DFT results

Calculations on a layer of atomic O on the Pt(111) surface (14.8 O atoms/nm²) with RPBE on rescaled rev-vdW-DF2 geometries (remark: the same calculation in rev-vdW-DF2 missed its lab check on pure metals; metastable, as a structure with a displaced host atom lies over 1 eV lower) yield a mean adsorption energy per O atom (O taken from gaseous H2O minus H2, negative if exothermic) of 2.44 eV.
Calculations on an O-atom adlayer on NiAl(100) (Al-terminated) (O coverage of 4.5 atoms/nm²) with RPBE on rescaled rev-vdW-DF2 geometries (remark: the same calculation in rev-vdW-DF2 missed its lab check on pure metals; the clean slab may be magnetic; the layer reconstructs the surface, and other reconstructions may be lower) yield a mean adsorption energy per O atom (O taken from gaseous H2O minus H2, negative if exothermic) of -1.45 eV.
Calculations on a layer of O atoms adsorbed on the W(110) surface (O coverage of 5.3 atoms/nm²) with r2SCAN+rVV10 on rescaled rev-vdW-DF2 geometries (remark: the same calculation in rev-vdW-DF2 missed its lab check on pure metals) yield a mean adsorption energy per O atom (O taken from gaseous H2O minus H2, negative if exothermic) of -1.94 eV.